Calculated properties

At the DFT (PBEsol) level, NbRu4Al3 in Cmmm (remark: without LO-TO splitting) shows a highest zone-center phonon frequency of 365 cm⁻¹. According to r2SCAN meta-GGA, La2ScInO6 in C2/m has a formation energy of -3.30 eV per atom.